Computed values

With ωB97M-V/SMD//B3LYP-D4, we obtain for the first intermediate in the aqueous oxidation of the Si-Ge bond of SiH(OH)2-GeH3 (a cluster model of SiGe) by H2O2 with HF (3 further explicit waters, etchant at 1 mol/L, its parts already together, multistep oxidation; at this point: adduct) a Si-Ge Wiberg bond order (bond to the leaving group) of 0.88, an intrinsic atomic orbital charge on the central Si of 1.25 e and an intrinsic atomic orbital charge on the leaving Ge of 0.12 e.

Calculations on the second transition state in the aqueous oxidation of the Si-Ge bond of Si(GeH3)(SiH3)(OH)-GeH3 (a cluster model of SiGe) by peracetic acid (3 further explicit waters, etchant at 1 mol/L, multistep oxidation; at this point: Ge-O forms, Si-Ge breaks and O-O breaks) with ωB97M-V/SMD//B3LYP-D4 yield a Si-Ge Wiberg bond order (bond to the leaving group) of 0.77, an intrinsic atomic orbital charge on the central Si of 0.83 e and an intrinsic atomic orbital charge on the leaving Ge of 0.17 e.

With ωB97M-V/SMD//B3LYP-D4, we obtain for the first intermediate in the aqueous cleavage of the Si-Ge bond of Si(GeH3)(OH)2-GeH3 (a cluster model of SiGe) by OH⁻ (1 further explicit water, etchant at 1 mol/L, associative path; at this point: adduct) a Si-Ge Wiberg bond order (bond to the leaving group) of 0.84, an intrinsic atomic orbital charge on the central Si of 1.35 e and an intrinsic atomic orbital charge on the leaving Ge of 0.09 e.

Calculations on the third transition state in the aqueous cleavage of the Si-Ge bond of SiF3-Ge(SiH3)3 (a cluster model of SiGe) by HF2⁻ (3 further explicit waters, etchant at 1 mol/L, associative path; at this point: Si-Ge breaks) with ωB97M-V/SMD//B3LYP-D4 yield a Si-Ge Wiberg bond order (bond to the leaving group) of 0.12, an intrinsic atomic orbital charge on the central Si of 2.05 e and an intrinsic atomic orbital charge on the leaving Ge of -0.58 e.